{"compound": "YbVO4", "space_group": "I41/amd", "system": "Sr substituting for Yb, 1 in 6", "method": "r²SCAN", "remark": "4f moments left out", "density of electronic states g(E) within roughly 0.4 eV on either side of the Fermi level [states/eV per atom]": 0.426, "spin polarization near EF [%]": -17.78, "M_tot per cell [μ_B]": 0.864, "largest local magnetic moment (spin contribution) [μ_B]": 0.064}
{"compound": "Y-Sc-Zn compound YSc2Zn", "space_group": "P4mm, #99", "method": "r²SCAN", "density of electronic states g(E) within roughly 0.4 eV on either side of the Fermi level [states/eV per atom]": 1.283}
{"compound": "Ti2IrRhNi2Al2", "space_group": "P-4m2, #115", "system": "niobium substituting for titanium, 1/8 substitution", "method": "r²SCAN+SOC", "density of electronic states g(E) within roughly 0.4 eV on either side of the Fermi level [states/eV per atom]": 0.776}
{"compound": "ordered Ta0.5Nb0.5C", "space_group": "P31m, #157", "system": "neutral niobium-site vacancy (3-fold site), supercell of 36 atoms", "method": "HSE", "density of electronic states g(E) within roughly 0.4 eV on either side of the Fermi level [states/eV per atom]": 0.266}